DFT results

HSE06 predicts that RbAg3Br6 (#1) has a computed maximum gap around the Fermi energy of 2.507 eV.
r²SCAN+D3(BJ) gives Ca2MoN3 (#2) (remark: doubtful) a hole effective mass (harmonic mean over directions) of 1.447 m_e.
GGA-PBEsol gives Ti-site Hf (Hf_Ti) (site 2 of 2) in Ti3NiS6 (#163) (substitution level 1/12) an electronic density of states near the Fermi level (within about 0.4 eV) of 0.430 states/eV per atom.
HSE06 gives As-site Se (Se_As) in Sc2AsSb (#123) (substitution level 1/8) a substitution energy E_sub of -0.95 eV.
GGA-PBEsol predicts that InAgAs2 (#2) has a volume per atom of 21.7 A^3/atom.
GGA-PBEsol predicts that the (1 1 0) VIrCuGa surface (#216) (14.7 Å thick) has a magnetization M of 0.12 μ_B/atom.
optPBE-vdW gives the (100) surface of CsCuS (Cmcm) (10.5 Å film) an E_vac − E_CBM of 1.84 eV.
GGA-PBEsol predicts that the (11-20) AgAlS2 surface (#166) (12.3 Å thick) has a surface energy σ of 0.55 J/m².
GGA-PBEsol predicts that BaZnGa (Pnma) has a Debye characteristic temperature from elastic data of 202.2 K.
r²SCAN gives Mg-site In (In_Mg) (site 2 of 3) in BaMg6Ag2 (#123) (2.08% In-doped) (remark: doubtful: the k-mesh, or the interpolation on it, may be too coarse) an a of 4.653 angstrom and a cell length c of 10.34 angstrom.
r²SCAN+D3(BJ) gives a neutral Se self-interstitial (Se_i) in ZrSn2Se6 (#164) (periodic cell with 36 atoms) a maximum host-atom displacement of 0.596 angstrom.
PBEsol+DMFT gives a free-standing 2D crystal of CdI2-type CoBr2 (2 monolayers) a long-time d-shell moment in the paramagnet (maximum over sites) of 2.879 μ_B and a largest instantaneous d-electron local moment of 2.901 μ_B.